DFT results

YCu4In (F-43m), holes
functional: HSE06 with spin–orbit coupling
Seebeck coefficient at 300 K (doping 1e+18 per cm³): 9 μV/K
Seebeck coefficient at 300 K (doping 1e+19 per cm³): 19 μV/K
Seebeck coefficient at 300 K (doping 1e+20 per cm³): 82 μV/K
Seebeck coefficient at 300 K (doping 1e+21 per cm³): 76 μV/K

HfPt4Sb4Zr2 (I-42m)
functional: r2SCAN
largest longitudinal e: 0.05 C/m²
largest longitudinal d: 0.4 pC/N
largest shear d: 0.9 pC/N
size of hydrostatic d: 0.0 pC/N
largest longitudinal g: 2.6 mV m/N
largest thickness coupling k2: 0.0 %

Cu2Ga2Te3S (C2)
functional: r2SCAN+rVV10
energy above hull: 29 meV/atom
cohesive energy: 3.50 eV/atom
density: 5.76 g/cm³
formation energy with spin-orbit coupling: -0.383 eV/atom

AsP5 (Cm)
functional: r2SCAN and r2SCAN+rVV10
electronic permittivity: 11.9
ionic permittivity: 0.24
refractive index: 3.44
birefringence: 0.788
reflectance below the gap: 0.302
electronic polarisability: 23.3 Å³ per formula unit